{"formula": "SnF4(001)", "case": "reaction Sn* + 4 F* + 2 CH3OH(g) → Sn vacancy + SnF2(OCH3)2(g) + 2 HF(g) at a top Sn atom (originally bonded to 6 F), 1.65 nm² cell", "xc": "rev-vdW-DF2//r²SCAN+rVV10", "remark": "r2SCAN+rVV10 missed its lab check on which materials etch", "overall reaction energy per removed atom [eV]": 3.69}
{"formula": "SrF2 (111) surface", "case": "reaction Sr* + 2 F* + 2 CO(g) → Sr vacancy + SrF2(CO)2(g) at a top Sr atom (originally bonded to 7 F), 1.29 nm² cell", "xc": "HSE06-D3(BJ)//r²SCAN+rVV10", "remark": "not checked against measurements", "overall reaction energy per removed atom [eV]": 6.06}
{"formula": "fluorinated (-111) surface of monoclinic HfO2 with 18.3 F atoms per nm²", "case": "reaction Hf* + 4 F* + 2 HNMe2(g) → Hf vacancy + HfF2(NMe2)2(g) + 2 HF(g) at a top Hf atom (originally bonded to 6 F; already out on the surface, 6.3 Å from its lattice site), in a rebuilt form of the surface, 1.31 nm² cell", "xc": "rev-vdW-DF2//r²SCAN+rVV10", "remark": "r2SCAN+rVV10 missed its lab check on which materials etch; the surface has many rebuilt forms, and lower ones may exist; the surface is metastable, as it has a lower form", "overall reaction energy per removed atom [eV]": 4.18}
{"formula": "β-ZrF4(-111)", "case": "reaction Zr* + 4 F* + 2 HI(g) → Zr vacancy + ZrF2I2(g) + 2 HF(g) at a top Zr atom (originally bonded to 6 F), 1.80 nm² cell", "xc": "HSE06-D3(BJ)//r²SCAN+rVV10", "remark": "r2SCAN+rVV10 missed its lab check on which materials etch", "overall reaction energy per removed atom [eV]": 2.86}
{"formula": "α-AlF3(11-20)", "case": "reaction Al* + 3 F* + Zn(C2H5)2(g) → Al vacancy + AlF2(C2H5)(g) + ZnF(C2H5)(g) at a top Al atom (originally bonded to 5 F), 1.39 nm² cell", "xc": "HSE06-D3(BJ)//r²SCAN+rVV10", "remark": "r2SCAN+rVV10 missed its lab check on which materials etch", "overall reaction energy per removed atom [eV]": 4.42}